Computed values

## SiSTe [R-3m], +0.75% biaxial strain in the (0001) plane
rVV10 results
D(E) averaged from about 0.2 eV below to about 0.2 eV above E<sub>F</sub>: 0.402 states/eV per atom
elastic strain energy: 1.257 meV/atom
⟨σ<sub>∥</sub>⟩ (tension positive): 1.073 GPa

## Zn<sub>2</sub>Sc<sub>6</sub>O [Fm-3m, no. 225]
HSE06 results
D(E) averaged from about 0.2 eV below to about 0.2 eV above E<sub>F</sub>: 0.745 states/eV per atom
isotropic shear modulus μ (Hill approximation): 54.82 GPa
isotropic Young's modulus in the Voigt–Reuss–Hill (VRH) scheme: 133.4 GPa
stiffness matrix element C11: 135.9 GPa
stiffness matrix element C12: 49.97 GPa
stiffness matrix element C44: 64.51 GPa

## β-molybdenum diboride [R-3m, no. 166]
r2SCAN-L results
D(E) averaged from about 0.2 eV below to about 0.2 eV above E<sub>F</sub>: 0.326 states/eV per atom

## ZrPdNiGe [F-43m, no. 216]
PBEsol results
D(E) averaged from about 0.2 eV below to about 0.2 eV above E<sub>F</sub>: 0.498 states/eV per atom
mean carrier speed at the Fermi energy: 4.050 10⁵ m/s

## Ni<sub>2</sub>Cu<sub>2</sub>Sn [I4mm, no. 107]
vdW-DF-cx results
D(E) averaged from about 0.2 eV below to about 0.2 eV above E<sub>F</sub>: 0.613 states/eV per atom

## Mo<sub>3</sub>STe<sub>5</sub> [P3m1, no. 156]
LDA results
D(E) averaged from about 0.2 eV below to about 0.2 eV above E<sub>F</sub>: 0.405 states/eV per atom

## Ga4Sb3P [P-43m], -4.5% uniaxial strain along [111]
WC results
D(E) averaged from about 0.2 eV below to about 0.2 eV above E<sub>F</sub>: 0.045 states/eV per atom

## WIr3 [Pm-3m]
HSE06 results
D(E) averaged from about 0.2 eV below to about 0.2 eV above E<sub>F</sub>: 0.486 states/eV per atom
mean carrier speed at the Fermi energy: 5.898 10⁵ m/s

## MoVC [Cmmm, no. 65]
PBEsol results
D(E) averaged from about 0.2 eV below to about 0.2 eV above E<sub>F</sub>: 0.709 states/eV per atom
free-carrier plasma energy averaged over all directions: 4.452 eV
product of resistivity and electron mean free path, averaged over directions: 9.319 10⁻¹⁶ Ω m²

## ZrRhNiCu [Pmmm, no. 47]
HSEsol results
D(E) averaged from about 0.2 eV below to about 0.2 eV above E<sub>F</sub>: 0.198 states/eV per atom
mean carrier speed at the Fermi energy: 4.061 10⁵ m/s
isotropic shear modulus μ (Hill approximation): 90.89 GPa
isotropic Young's modulus in the Voigt–Reuss–Hill (VRH) scheme: 236.4 GPa
VRH Poisson's ratio: 0.301
aggregate compressional wave velocity V<sub>P</sub>: 5.745 km s⁻¹

## MgScPtAu [F-43m, no. 216], lattice fixed to that of MgScPtCu
AM05 results
D(E) averaged from about 0.2 eV below to about 0.2 eV above E<sub>F</sub>: 0.453 states/eV per atom
mean carrier speed at the Fermi energy: 8.304 10⁵ m/s

## ScNb<sub>2</sub>Si [P4/mmm, no. 123], lattice fixed to that of ScNb<sub>2</sub>Al
LAK results
D(E) averaged from about 0.2 eV below to about 0.2 eV above E<sub>F</sub>: 0.764 states/eV per atom

## TaVMoRh [F-43m, no. 216]
vdW-DF2 results
D(E) averaged from about 0.2 eV below to about 0.2 eV above E<sub>F</sub>: 1.434 states/eV per atom
mean carrier speed at the Fermi energy: 2.198 10⁵ m/s

## MnFe<sub>2</sub>Pt [R-3m, no. 166]
rev-vdW-DF2 results
remark: not the ground state
D(E) averaged from about 0.2 eV below to about 0.2 eV above E<sub>F</sub>: 0.912 states/eV per atom
mean carrier speed at the Fermi energy: 3.094 10⁵ m/s
spin polarization around the Fermi energy: -17.44 %
max. atomic spin moment m<sub>s</sub>: 3.051 μB

## WTi<sub>3</sub>N<sub>4</sub> [Pmm2, no. 25]
LDA results
D(E) averaged from about 0.2 eV below to about 0.2 eV above E<sub>F</sub>: 0.726 states/eV per atom
max. atomic spin moment m<sub>s</sub>: 0.001 μB

## BaCuIn<sub>3</sub> [I-4m2, no. 119]
r2SCAN results
D(E) averaged from about 0.2 eV below to about 0.2 eV above E<sub>F</sub>: 0.399 states/eV per atom

## FeCo<sub>2</sub>PdN [P4/mmm, no. 123], sheared by +1.12% between the [110] and [001] axes
optB86b-vdW results
D(E) averaged from about 0.2 eV below to about 0.2 eV above E<sub>F</sub>: 0.947 states/eV per atom
spin polarization around the Fermi energy: -60.79 %
max. atomic spin moment m<sub>s</sub>: 2.645 μB
elastic strain energy: 0.350 meV/atom
τ<sub>shear</sub>: 0.909 GPa

## monoclinic FRbSnTe2 [P2_1/m], constrained to the RbSnSe2F lattice
r2SCAN results
D(E) averaged from about 0.2 eV below to about 0.2 eV above E<sub>F</sub>: 0.151 states/eV per atom

## Nb2W2CN3 [Pmm2]
r2SCAN+SOC results
D(E) averaged from about 0.2 eV below to about 0.2 eV above E<sub>F</sub>: 0.282 states/eV per atom

## MgCdSSe [P4/mmm, no. 123]
WC results
D(E) averaged from about 0.2 eV below to about 0.2 eV above E<sub>F</sub>: 0.107 states/eV per atom

## Ti<sub>3</sub>Rh<sub>2</sub>Pt [P4/mmm, no. 123]
r2SCAN results
D(E) averaged from about 0.2 eV below to about 0.2 eV above E<sub>F</sub>: 1.104 states/eV per atom
free-carrier plasma energy averaged over all directions: 4.853 eV
in-plane Drude plasma frequency: 4.684 eV
Drude plasma energy ħω_p along the c axis: 5.173 eV
product of resistivity and electron mean free path, averaged over directions: 7.447 10⁻¹⁶ Ω m²
bulk resistivity × MFP, basal plane: 7.668 10⁻¹⁶ Ω m²

## YRuIrSi<sub>2</sub> [I-4m2, no. 119]
LDA (VWN) results
D(E) averaged from about 0.2 eV below to about 0.2 eV above E<sub>F</sub>: 0.319 states/eV per atom

## ZrTiZn<sub>2</sub>Si<sub>4</sub> [P4mm, no. 99]
HSE03 results
D(E) averaged from about 0.2 eV below to about 0.2 eV above E<sub>F</sub>: 0.305 states/eV per atom

## CaNiLiGa [R3m, no. 160], lattice fixed to that of SrNiLiGa
M11-L results
D(E) averaged from about 0.2 eV below to about 0.2 eV above E<sub>F</sub>: 0.710 states/eV per atom